Simulation summary

transition-state theory on HSE06-D3(BJ)//r2SCAN+rVV10 gives the reaction Ru(tmm)(CO)3 → C7H5O3Ru* + H* (by C-H scission; Ru(tmm)(CO)3 = tricarbonyl(trimethylenemethane)ruthenium) on Cu2O(100) with 5.6 bridging OH per 100 Å² (model for the native oxide on copper) (1.43 nm² cell, gas at 10 Pa) (remark: r2SCAN+rVV10 missed its lab check on sticking probabilities; a lower path may exist; with estimated vibrations) a log10 of the rate constant of the reaction from the adsorbed state in s⁻¹ (250 °C) of -2.7. DFT-HSE06 predicts that P on Si's site next to interstitial O in β-Si3N4 in P63/m (in its lowest form at each charge) (remark: the pair may not be bound; not checked against measurements) has a lowest principal value of the elastic dipole (positive if it expands the crystal) (charge +1, Fermi level at the valence band top) of -1.3 eV, a middle principal value of the elastic dipole (positive if it expands the crystal) (charge +1, Fermi level at the valence band top) of 1.8 eV and a highest principal value of the elastic dipole (positive if it expands the crystal) (charge +1, Fermi level at the valence band top) of 16.6 eV. PW6B95-D3(BJ)//ωB97X-D3(BJ) predicts that the entrance complex for the MoOF3 + HF abstraction channel of the gas-phase H + MoOF4 reaction (doublet) (remark: not checked against measurements) has an enthalpy at 298 K relative to the separated reactants of 0.4 kJ/mol. DFT-HSE06 gives W on Hf's site in monoclinic HfO2 in P21/c (charge +1, spin 1/2, about C1 symmetry, nucleus: O with 1 W at 2.05 Å and 3 Hf at 2.18 to 2.29 Å, 2.05 Å from the atom with the most spin) an isotropic ¹⁷O hyperfine coupling a of 0.78 MHz, an axial ¹⁷O hyperfine coupling b (A∥ = a + 2b) of -3.66 MHz, a quadrupole coupling eQVzz/h of ¹⁷O of -2.38 MHz, a field-gradient asymmetry η of 0.82, a net spin on the atom (in its Voronoi cell) of 0.025 electrons and a net p spin on the atom (in its PAW sphere) of 0.004 electrons. RPBE gives a Re_Nb-V_Nb pair in Nb in Im-3m (in the lowest form on its migration path) (remark: the same calculation in PBEsol missed its lab check) a lowest principal value of the elastic dipole (positive if it expands the crystal) of -12.3 eV, a middle principal value of the elastic dipole (positive if it expands the crystal) of -12.3 eV and a highest principal value of the elastic dipole (positive if it expands the crystal) of -12.0 eV. r2SCAN-D4//ωB97X-D3(BJ) predicts that the gas-phase dissociation Sb(vinyl)2 → Sb(vinyl) + C2H3 (remark: not checked against measurements) has a bond dissociation energy at 0 K of 2.57 eV. HSE06 on r2SCAN geometries gives an O atom (bonded to 2 In and 1 Ga; 3.88 Å from the defect) at interstitial H (charge -1; as a hydroxyl; nearest metals Ga at 2.3 Å, Ga at 2.5 Å, Zn at 2.8 Å, In at 2.9 Å and In at 3.0 Å) in amorphous InGaZnO4 (remark: such values missed their lab check; a learned potential made the glass; it may ionize in a larger cell; metals trap two of the electrons, and in HSE06 such forms are almost never as stable as charge +1; includes a lasting rearrangement of the glass) a quadrupole coupling C_Q of ¹⁷O of 5.55 MHz. PBE0-D3(BJ)//ωB97X-D3(BJ) gives the gas-phase proton-transfer reaction SiCl4 + H2O → SiCl3OH + HCl (remark: the same calculation in ωB97M-V missed its lab check on activation energies) an activation enthalpy at 298 K (from separated reactants, singlet path) of 80.7 kJ/mol.